Simulation summary

Calculations on an atomically thin sheet of WMo2S4TeSe with Stillinger-Weber (force field) yield a mixing enthalpy ΔH_mix with respect to WMo2S4Se2 and WMo2S4Te2 in the same 2D structure of 36.96 meV per atom.